DFT results

Formula	Space group	System	Functional	Remark	Highest zone-center phonon [cm⁻¹]
ZrSeS4	P2/m	-	HSE06+D3(BJ)	without LO-TO splitting	357
Pt₆SeTe₃	R3, rhombohedral	-	MACE-MPA-0 (machine-learned potential)	without LO-TO splitting	159
CCrN₂W₂	C2, monoclinic	at 5 gigapascals	PET-OMat-S (machine-learned potential)	without LO-TO splitting	726
Al₄CuRu	P4/mcc, tetragonal	-	PET-MAD-S 1.6 (machine-learned potential)	doubtful; without LO-TO splitting	425